Within PBEsol, Co₂PdNi₂(110) [I4/mmm] (thickness t = 5.4 Å) is found to have a work function of 4.93 eV.
SrAg₂GaSi(100) [I4mm] (thickness t = 6.7 Å) was studied in rev-vdW-DF2, where its work function equals 3.99 eV.
Co₂NiCu₃(112̄0) [P3m1] (thickness t = 6.2 Å) was studied in PBEsol, where its work function equals 4.59 eV.
Within HSE06, the (10-10) surface of Ta2Ni3Ge [P63/mmc] (4.2 Å film) is found to have a work function of 4.10 eV.
Within r2SCAN, Ta₇Ir₆(101̄1) [R3̄m] (thickness t = 8.9 Å) is found to have a work function of 4.54 eV.
Within HSE06, a thin (001)-oriented layer of ScNiAl₂ (~13 Å thick, outermost Al replaced by Sn) is found to have a work function of 4.62 eV.
Ir₅Co₄(100) [I4/mmm] (thickness t = 7.8 Å) was studied in r2SCAN (remark: not the ground state), where its work function equals 4.62 eV.
Within r2SCAN, a thin (110)-oriented layer of Sc₅GeS₄ (thickness ≈ 12 Å, indexed as {210} in the underlying cubic cell) is found to have a work function of 2.56 eV.
A two-dimensional (2D) nanosheet of MnAsSe₄ [C2/m] (2 layers thick) was studied in HSE06 (remark: doubtful), where its work function equals 5.70 eV.
The (100) surface of MgLaPd2Al [P4/nmm] (6.4 Å film) was studied in HSE06, where its work function equals 3.52 eV.
Within r²SCAN+D3(BJ)-ATM+SOC, AuIn₃(001) [Pmmn] (thickness t = 18.1 Å) is found to have a work function of 3.99 eV.
Within r²SCAN+SOC, Ti₄Pt₅Zn(110) [P4/mmm] (thickness t = 7.9 Å) is found to have a work function of 4.32 eV.
Within PBEsol, the (001) surface of Y3Te2S2 [C2/m] (7.2 Å film) is found to have a work function of 4.26 eV.
Within TASK, Nb₄Mo(101) [I4/m] (thickness t = 8.8 Å) is found to have a work function of 3.06 eV.
Within optB88-vdW, the (11-20) surface of FePt2Ni2 [R3m] (5.3 Å film) is found to have a work function of 4.70 eV.
Y₅SiSe₄(100) [I4/m] (thickness t = 13.6 Å) was studied in PBEsol, where its work function equals 2.79 eV.
Within HISS+SOC, BaHfAu₂Ga₂(112̄0) [P6̄m2] (thickness t = 8.9 Å) is found to have a work function of 3.59 eV.
Within r2SCAN, the (001) surface of VCoSi [Pnma] (10.1 Å film) is found to have a work function of 4.33 eV.
Within BEEF-vdW, Y₆PdCu₅(010) [Cmmm] (thickness t = 21.8 Å) is found to have a work function of 3.37 eV.
Pd₄AuSn(010) [C2/m] (thickness t = 7.9 Å) was studied in r2SCAN, where its work function equals 4.73 eV.
LaNiCuSi₂(100) [I4̄m2] (thickness t = 8.2 Å) was studied in r²SCAN+SOC, where its work function equals 3.87 eV.
Within LDA, a Sb substitutional on Se in a sheet of ZrSn₂Se₆ (site fraction 1/24) (remark: doubtful) is found to have a work function of 5.69 eV.
Nb₅TiC₆(010) [C2/m] (thickness t = 14.1 Å) was studied in HSE06, where its work function equals 3.77 eV.
A thin (110)-oriented layer of Ti₃TaNb (thickness: approx. 10 Å, indexing: ordered cell) was studied in HSE06, where its work function equals 3.54 eV.